When Ag diffusion via vacancies in TaN (tantalum mononitride) (P$\bar{6}$m2, hexagonal) (substitutional on the Ta site, paired with V_Ta) is calculated with RPBE on r²SCAN geometries (remark: not checked against measurements; activation energies built on it missed their lab check), the migration barrier (within the (001) plane) is 3.10 eV, the upper bound on the migration barrier (in all three dimensions) is 4.26 eV and the top of the highest hop in which the guest moves (above the lowest guest-vacancy pair) is 1.56 eV.
When Ti migration by the interstitial mechanism in Si2N2O (Cmc21) (path: the lowest for long-range travel along one line, charge +2) is calculated with PBEsol (remark: not checked against measurements), the migration barrier is 0.92 eV.
We ran PBEsol on an adsorbed Si atom on C49 TiSi$_2$(021) with Si termination (unreconstructed surface) (remark: the same calculation in r2SCAN missed its lab check on pure metals' adatoms; a lower path may exist; another, rearranged cut of this plane is lower; this ideal face wouldn't be stable in equilibrium) and found that its migration barrier (across [100]) is 0.99 eV.
We ran RPBE on r²SCAN geometries on Co diffusing interstitially in Hf (hafnium) (P6$_3$/mmc, hexagonal) (remark: not checked against measurements; a lower path may be missing; activation energies built on it missed their lab check) and found that its migration barrier (along [001]) is 0.23 eV and its upper bound on the migration barrier (in all three dimensions) is 0.43 eV.